Simulation summary

compound, case, method, remark, dissociation energy at 0 K [eV]
the gas-phase dissociation CH2FCN → CHFCN + H, parent molecule: fluoroacetonitrile, r2SCAN-D4//ωB97X-D3(BJ), not checked against measurements, 3.59
gas-phase dissociation NHSiMe3 → (CH3)3SiN + H, parent molecule: trimethylsilylaminyl radical, ωB97M-V//ωB97X-D3(BJ), not checked against measurements, 4.07
gas-phase dissociation HNEt2 → NEt2 + H, parent molecule: diethylamine, CCSD(T)//ωB97X-D3(BJ), not checked against measurements, 3.97
gas-phase dissociation AlMe(vinyl) → Al(vinyl) + CH3, -, CCSD(T)//ωB97X-D3(BJ), not checked against measurements, 1.81
the gas-phase dissociation WF3Cl → WF3 + Cl, -, PBE0-D3(BJ)//ωB97X-D3(BJ), not checked against measurements; a ground state's spin is unsure, 3.71
gas-phase dissociation MoCl(PMe3)2 → MoCl(PMe3) + PMe3, -, ωB97M-V//ωB97X-D3(BJ), not checked against measurements, 0.93
gas-phase dissociation AcOMe → CH3C(O)OCH2 + H, parent molecule: methyl acetate, B2GP-PLYP-D3(BJ)//ωB97X-D3(BJ), not checked against measurements; a structure keeps a stray imaginary mode, 4.11
reaction AlFI2(g) → AlI2(g) + F(g), -, PBE0-D3(BJ)//ωB97X-D3(BJ), not checked against measurements, 6.17
reaction SiFBr2(g) → SiBr2(g) + F(g), -, B2GP-PLYP-D3(BJ)//ωB97X-D3(BJ), not checked against measurements, 4.64
gas-phase dissociation NiCl2(NMe3) → NiCl(NMe3) + Cl, -, B2GP-PLYP-D3(BJ)//ωB97X-D3(BJ), not checked against measurements, 2.89
vapor-phase Mo(CO)(NH3) splitting into neutral Mo(CO) and NH3 fragments, -, ωB97M-V//ωB97X-D3(BJ), not checked against measurements, 1.12
reaction InBr2I(g) → InBrI(g) + Br(g), -, CCSD(T)//ωB97X-D3(BJ), not checked against measurements, 3.13
the gas-phase dissociation MoF5(SH) → MoF4(SH) + F, -, r2SCAN-D4//ωB97X-D3(BJ), not checked against measurements, 3.45
reaction SnF(NH2)3(g) → Sn(NH2)3(g) + F(g), -, PBE0-D3(BJ)//ωB97X-D3(BJ), not checked against measurements, 4.83
reaction SnOI(g) → SnI(g) + O(g), -, PBE0-D3(BJ)//ωB97X-D3(BJ), not checked against measurements, 3.32
the gas-phase dissociation GaMe3(NH3) → GaMe2(NH3) + CH3, -, CCSD(T)//ωB97X-D3(BJ), not checked against measurements, 3.37
gas-phase dissociation MeNHNH2 → N2H3 + CH3, parent molecule: methylhydrazine, ωB97M-V//ωB97X-D3(BJ), not checked against measurements, 2.75
the gas-phase dissociation SiClI3 → SiI3 + Cl, -, PBE0-D3(BJ)//ωB97X-D3(BJ), not checked against measurements, 4.18
gas-phase dissociation Zr(NMe2)(OH) → Zr(NMe2) + OH, -, CCSD(T)//ωB97X-D3(BJ), not checked against measurements; a ground state's spin is unsure, 5.40
gas-phase dissociation GeF4(py) → GeF4 + pyridine, py: pyridine, ωB97M-V//ωB97X-D3(BJ), not checked against measurements, 0.81
vapor-phase PCl2(NCO) splitting into neutral PCl2 and NCO fragments, -, r2SCAN-D4//ωB97X-D3(BJ), not checked against measurements, 3.42
reaction IrO2F2(g) → IrOF2(g) + O(g), -, PBE0-D3(BJ)//ωB97X-D3(BJ), not checked against measurements, 3.13
gas-phase dissociation toluene → Ph + CH3, -, PBE0-D3(BJ)//ωB97X-D3(BJ), not checked against measurements, 4.30
reaction SnFI(g) → SnI(g) + F(g), -, r2SCAN-D4//ωB97X-D3(BJ), not checked against measurements, 4.98